Calculated properties

1. ScGa2AlO6 [R3], neutral Sc vacancy, 40-atom cell, from the pure elements: PET-OMat-S (machine-learned potential) formation enthalpy 12.39 eV
2. Bi2GeO5 [Cmc21], neutral Bi vacancy, 32-atom cell, from the pure elements: DFT-r2SCAN formation enthalpy 7.26 eV